Calculated properties

RbKMnF4 (space group P4/mmm)
functional: r²SCAN
largest spin moment on one atom: 4.590 μB

V2Bi2Ga2O9 (space group Pbam)
functional: r²SCAN
largest spin moment on one atom: 1.780 μB

Rb2V2Al2O7 (space group P1)
functional: r²SCAN
largest spin moment on one atom: 1.760 μB

MnS (space group R-3m)
functional: revPBE
largest spin moment on one atom: 4.254 μB
expt.: MnS (α, Fm-3m): ordered moment 5 μB (for Mn, low temperature, neutron diffraction)